Simulation summary

HSE06-D3(BJ)//r2SCAN+rVV10 predicts that the etch step (*Si)(*SiF)2SiF + HF(g) → (*Si)(*SiF)SiF2 + *SiHF (HF breaking the Si-Si chain bond) on (110) surface of silicon with every outermost atom terminated by a single fluorine atom (1.25 nm² cell) (remark: its k-points omit Γ, so the gap may be too wide) has a calculated energy gap Eg of the thin slab with its surface states prior to the reaction of 2.43 eV, a HOMO level of the slab before the etch step (E_vac = 0) of -7.38 eV, a slab LUMO energy vs. vacuum before the reaction step of -4.95 eV, a calculated gap between the highest occupied and lowest unoccupied levels of the thin slab at the TS, including surface states of 2.39 eV and a calculated E_gap (thin slab, incl. surface states, products adsorbed) of 2.44 eV.
HSE06-D3(BJ)//r2SCAN+rVV10 predicts that the etch step (*O)2SiF2 + PF5(g) → (*O)SiF3 + *OPF4 (PF5 breaking the Si-O back bond) on OH-terminated α-quartz SiO2(0001) (geminal silanols, 9.7 OH/nm²) (1.44 nm² cell) has a calculated energy gap Eg of the thin slab with its surface states prior to the reaction of 7.41 eV, a HOMO level of the slab before the etch step (E_vac = 0) of -9.10 eV, a slab LUMO energy vs. vacuum before the reaction step of -1.69 eV, a calculated gap between the highest occupied and lowest unoccupied levels of the thin slab at the TS, including surface states of 7.23 eV and a calculated E_gap (thin slab, incl. surface states, products adsorbed) of 7.31 eV.